When chalcopyrite beryllium silicon nitride is calculated with r²SCAN, the a-axis length is 4.054 angstrom and the lattice parameter c is 8.120 angstrom.

When a (11-20) film of ScB2 (about 8 Å thick) is calculated with GGA-PBEsol, the a-axis length is 3.487 angstrom, the lattice parameter b is 5.419 angstrom, the mean nearest-neighbor separation is 1.960 angstrom and the thickness d from the bottommost to the topmost atom is 6.404 angstrom.

We ran r²SCAN on Ge(Al) (site 3 of 3) in zirconium trialuminide (ZrAl3) in C2/m (substitution level 1/24) and found that its a-axis length is 5.641 angstrom, its lattice parameter b is 5.640 angstrom, its lattice parameter c is 9.093 angstrom, its mean dopant-site bond length (CN = 12) is 2.912 angstrom and its relative change in volume per atom is -0.071 %.

We ran r²SCAN on thorium hexaboride (ThB6) in Pm-3m and found that its a-axis length is 4.108 angstrom, its ρ is 7.110 g/cc, its mean nearest-neighbor separation is 1.823 angstrom and its shortest interatomic distance d_min is 1.624 angstrom. In the lab, ThB6 (Pm-3m) shows a = 4.113 Å (cubic) and a density of 6.99 g/cm³ (cubic).